Computed values

gas-phase dissociation Cu(NMe2)2 → Cu(NMe2) + NMe2 by B2GP-PLYP-D3(BJ)//ωB97X-D3(BJ) (remark: not checked against measurements) → 0 K bond dissociation energy 1.88 eV
vapor-phase elimination of atomic O from SiOBr2 to give SiBr2 by ωB97M-V//ωB97X-D3(BJ) (remark: not checked against measurements) → 0 K bond dissociation energy 5.35 eV
reaction W(CO)(NO)(g) → W(CO)(g) + NO(g) by ωB97M-V//ωB97X-D3(BJ) (remark: not checked against measurements; unsure, as CCSD(T) disagrees; a ground state's spin is unsure) → 0 K bond dissociation energy 3.14 eV
gas-phase dissociation ZnEt(SiMe3) → ZnEt + SiMe3 by B2GP-PLYP-D3(BJ)//ωB97X-D3(BJ) (remark: not checked against measurements) → 0 K bond dissociation energy 2.79 eV
gas-phase dissociation SiMe(SiH3) → SiMe + SiH3 by B2GP-PLYP-D3(BJ)//ωB97X-D3(BJ) (remark: not checked against measurements) → 0 K bond dissociation energy 2.53 eV
gas-phase dissociation EtNH2 → CH3CHNH2 + H, parent molecule: ethylamine by ωB97M-V//ωB97X-D3(BJ) (remark: not checked against measurements) → 0 K bond dissociation energy 3.84 eV
vapor-phase elimination of atomic H from GeH2Br2 to give GeHBr2 by PBE0-D3(BJ)//ωB97X-D3(BJ) (remark: not checked against measurements) → 0 K bond dissociation energy 3.18 eV
gas-phase dissociation Ti(OtBu) → Ti + OtBu by r2SCAN-D4//ωB97X-D3(BJ) (remark: not checked against measurements; a ground state's spin is unsure) → 0 K bond dissociation energy 4.39 eV
loss of one B atom from B(SH) to give SH in the gas phase by PBE0-D3(BJ)//ωB97X-D3(BJ) (remark: not checked against measurements) → 0 K bond dissociation energy 4.11 eV
gas-phase dissociation V(OMe)3 → V(OMe)2 + OCH3 by B2GP-PLYP-D3(BJ)//ωB97X-D3(BJ) (remark: not checked against measurements) → 0 K bond dissociation energy 3.39 eV
gas-phase dissociation InCpMe → InCp + CH3 by CCSD(T)//ωB97X-D3(BJ) (remark: not checked against measurements) → 0 K bond dissociation energy 0.15 eV
gas-phase dissociation ZnEt2(OH2) → ZnEt2 + H2O by r2SCAN-D4//ωB97X-D3(BJ) (remark: not checked against measurements) → 0 K bond dissociation energy 0.24 eV
gas-phase dissociation AlHEt2 → AlEt2 + H by ωB97M-V//ωB97X-D3(BJ) (remark: not checked against measurements) → 0 K bond dissociation energy 3.67 eV
gas-phase dissociation SiCpCl3 → SiCl3 + Cp by r2SCAN-D4//ωB97X-D3(BJ) (remark: not checked against measurements) → 0 K bond dissociation energy 2.89 eV
vapor-phase elimination of atomic H from GeH3(CF3) to give GeH2(CF3) by B2GP-PLYP-D3(BJ)//ωB97X-D3(BJ) (remark: not checked against measurements) → 0 K bond dissociation energy 3.56 eV
the gas-phase dissociation Sc(vinyl)Cl2 → ScCl2 + C2H3 by CCSD(T)//ωB97X-D3(BJ) (remark: not checked against measurements) → 0 K bond dissociation energy 3.89 eV